| Crystal | Symmetry | Theory | Remark | Formation energy [eV/atom] | lab value |
|---|---|---|---|---|---|
| Al2InB3SbAs5 | Cm | PET-OMat-S (machine-learned potential) | - | 0.09 | - |
| NiSi2 | Fm-3m | DFT (PBE) | doubtful: it includes the strain energy of another functional's geometry | -0.31 | formation enthalpy -20.7 kcal/mol (CaF2 type) |